{"compound": "Ni(111) surface", "system": "thickness t = 8.1 Å", "method": "LDA (VWN)", "DOS near EF (about ±0.2 eV) [states/eV per atom]": 1.906, "spin polarisation near the Fermi level [%]": -81.15, "maximum local spin moment [μ_B]": 0.696}
{"compound": "SiC2", "space_group": "P-3m1", "system": "(10-11) surface, 11.9 Å film", "method": "non-SCC DFTB (tight binding)", "E_surf [J/m^2]": 2.1}
{"compound": "TiSrO3", "space_group": "R3m", "system": "Bi at the Ti position (Bi_{Ti}), substituted fraction x = 1/7", "method": "r2SCAN+rVV10", "calculated electronic gap between occupied and empty levels [eV]": 0.400}
{"compound": "AlScTl2F8", "space_group": "I4/mmm", "method": "B3LYP", "remark": "doubtful: it includes the strain energy of another functional's geometry", "mixing energy relative to TlAlF4 and TlScF4 in the P4/mmm structure [meV per atom]": -8.103}
{"compound": "GeSi2O6", "space_group": "C2", "system": "neutral Si vacancy, 36-atom cell", "method": "PBE", "remark": "doubtful", "maximum local spin moment [μ_B]": 0.807}
{"compound": "ordered Hg0.5Zn0.5Se0.5Te0.5(11-20) surface", "space_group": "P3m1", "system": "thickness t = 6.5 Å", "method": "r²SCAN", "calculated direct gap Eg,dir [eV]": 1.655}
{"compound": "YLuZn17", "space_group": "R3m", "method": "r²SCAN", "calculated band gap [eV]": 0.0}
{"compound": "ullmannite-type PdSbS", "space_group": "P213", "method": "PBE", "DOS near EF (about ±0.4 eV) [states/eV per atom]": 0.392}
{"compound": "MoHfCN(11-20) surface", "space_group": "P3m1", "system": "thickness t = 4.5 Å", "method": "PBE", "E_surf [J/m^2]": 2.6}
{"compound": "CuCo2", "space_group": "P2/m", "system": "Pd at the Cu position (Pd_{Cu}), 25% Pd substitution", "method": "PBEsol", "DOS near EF (about ±0.4 eV) [states/eV per atom]": 1.136, "spin polarisation near the Fermi level [%]": -68.50, "total spin magnetic moment of the cell [μ_B]": 13.66, "maximum local spin moment [μ_B]": 1.720}
{"compound": "ordered SrAl0.25In0.75Sn", "space_group": "P3m1", "method": "r²SCAN", "theoretical density [g/cm^3]": 5.357, "mean nearest-neighbour distance [Å]": 3.043, "unit cell dimension a [Å]": 4.767, "c-axis length [Å]": 18.85, "mean interatomic distance between indium and its 7 nearest neighbouring atoms [Å]": 3.136, "mean interatomic distance between aluminum and its 7 nearest neighbouring atoms [Å]": 3.097}
{"compound": "CdCs2S2O6", "space_group": "R-3m", "method": "SevenNet-l3i5+D3(BJ) (machine-learned potential)", "bulk elastic modulus [GPa]": 32}
{"compound": "CdHgSTe", "space_group": "R3m", "system": "Al substituting for Cd, 1 in 7", "method": "MACE-MPA-0 (machine-learned potential)", "substitutional energy [eV]": -0.6}
{"compound": "Sb2STe2", "space_group": "C2/m", "system": "(010) surface, 6.2 Å film", "method": "PBE", "mean nearest-neighbour distance [Å]": 2.661, "closest atom–atom distance [Å]": 2.346}
{"compound": "CuPt-ordered In0.5Ga0.5Sb(11-20) surface", "system": "thickness t = 4.5 Å", "method": "PBE", "E_surf [J/m^2]": 0.3}
{"compound": "ordered Hf0.5Ti0.5S3", "space_group": "Pm", "method": "PBE+D3(BJ)", "volume [A^3/atom]": 19}